With RPBE on rescaled r2SCAN geometries, we obtain for Br trapped at a vacancy of N in ZrN [Fm-3m] (Br next to 6 Zr and 12 N) (remark: not checked against measurements; the small cell strains the interstitial, raising its energy) an Eb of interstitial Br to the vacancy (no ZPE, Eb > 0 for attraction) of 5.53 eV and an energy released when the vacancy captures an interstitial Br atom (positive if exothermic, with r²SCAN zero-point correction) of 5.53 eV.
Calculations on Br bound to the Ta vacancy in hexagonal TaN [P-6m2, #187] (6 N and 7 Ta around the bromine atom) with r2SCAN+rVV10 on rescaled r2SCAN geometries (remark: not checked against measurements; the small cell strains the interstitial, raising its energy) yield an Eb of interstitial Br to the vacancy (no ZPE, Eb > 0 for attraction) of 7.54 eV and an energy released when the vacancy captures an interstitial Br atom (positive if exothermic, with r²SCAN zero-point correction) of 7.56 eV.
Calculations on Br trapped at a vacancy of Ru in RuAl [Pm-3m] (Br next to 8 Al and 6 Ru) with RPBE on rescaled r2SCAN geometries (remark: not checked against measurements; the small cell strains the interstitial, raising its energy) yield an Eb of interstitial Br to the vacancy (no ZPE, Eb > 0 for attraction) of 4.94 eV and an energy released when the vacancy captures an interstitial Br atom (positive if exothermic, with r²SCAN zero-point correction) of 4.98 eV.